Calculated properties

Within HSE06, Si2O3Br2 [I41] is found to have a calculated smallest direct gap of 5.67 eV. Ba2CuO2Cl [R-3m] was studied in r²SCAN, where its net spin moment equals 0.00 Bohr magnetons per atom. Sc5TiGa3 [P6322, hexagonal] was studied in PBE, where its atomic volume equals 19.8 Å³/atom. Within r²SCAN, Ag5Fe3Al2Se10 [Pm, monoclinic] is found to have a calculated smallest direct gap of 0.75 eV.